Simulation summary

spin-polarized r2SCAN+rVV10 on geometries relaxed without spin predicts that a wurtzite Al0.67Sc0.33N(0001) film sandwiched between Ru-terminated RuAl(001) electrodes under short-circuit conditions (8 cation planes thick, ordered alloy with zigzag chains of the rarer cation, CsCl-type RuAl strained to fit the film, abrupt single-domain model) (remark: the same calculation in r2SCAN+rVV10 missed its lab check; the electrode is strained by up to 5.5%; includes any change in the interface's bonding) has a change in the interfacial barrier EC − EF on ferroelectric switching (P away from minus toward the electrode) of 0.65 eV.